Simulation summary

Compound	Symmetry	Case	Functional	Remark	Result
KLi$_2$ScSb$_2$	No. 12	-	PET-OMat-S (machine-learned potential)	-	cell volume per atom 26.0 Å^3/atom
Pb$_4$SnSe$_5$ (100)	No. 71	d$_{slab}$ = 6.4 Å	GAM	-	WF 4.31 eV
La$_3$CdAlS$_7$	No. 173	-	DFT (r2SCAN)	-	a 10.28 Å; lattice parameter c 6.165 Å
Mo$_5$CrC$_6$	No. 44	sulfur incorporated on the carbon sublattice (next to 1 Cr and 5 Mo), 1 of 12 replaced	PET-MAD-S 1.6 (machine-learned potential)	-	energy of substitution 0.01 eV
ZrCuSi$_2$ (100)	No. 129	d$_{slab}$ = 5.5 Å	DFT (r2SCAN)	-	D(E) averaged from about 0.2 eV below to about 0.2 eV above E$_F$ 0.505 states/eV per atom
GaAl$_3$N$_2$P$_2$	No. 8	sulfur incorporated on the nitrogen sublattice (next to 3 Al and 1 Ga), 1 of 8 replaced	DFT-PBEsol	-	energy of substitution 0.14 eV
Y3Ru2Au	P4/mmm	(110) surface, 12.0 Å film	DFT (r2SCAN)	doubtful	D(E) averaged from about 0.2 eV below to about 0.2 eV above E$_F$ 0.640 states/eV per atom
HfZr$_4$MoN$_6$	No. 156	lead incorporated on the zirconium sublattice (site 1 of 4), 1 of 16 replaced	optB88-vdW	-	D(E) averaged from about 0.4 eV below to about 0.4 eV above E$_F$ 0.386 states/eV per atom